| Compound | Symmetry | Theory | Remark | Energy of mixing from ZrPt8 and ZrNi8 in the I4/mmm structure [meV/atom] |
|---|---|---|---|---|
| Ni5 Pt3 Zr1 | Imm2, no. 44 | N12 | doubtful: it includes the strain energy of another functional's geometry | -56.39 |